Simulation summary

With r²SCAN, we obtain for V8Zn (space group I4/mmm) a nearest neighbours (V–V) of 2.53 Å and a nearest neighbours (V–Zn) of 2.63 Å.
Calculations on ScOs3B4 (space group #63) with r²SCAN yield a nearest neighbours (B–B) of 2.03 Å, a nearest neighbours (Os–B) of 2.19 Å and a nearest neighbours (Sc–B) of 2.59 Å.
Calculations on SrPd4In2 (space group #140) with r²SCAN yield a nearest neighbours (Pd–In) of 2.73 Å and a nearest neighbours (Sr–Pd) of 3.21 Å.
With r2SCAN+rVV10, we obtain for Tl2InPaCl8 (space group #10) a nearest neighbours (Pa–Cl) of 2.53 Å, a nearest neighbours (Tl–Cl) of 2.90 Å and a nearest neighbours (In–Cl) of 3.09 Å.